Calculated properties

At the r2SCAN+rVV10 level, a two-dimensional crystal of ScSbSe3 [R3m] (1 ML) shows a calculated Eg of 1.4 eV.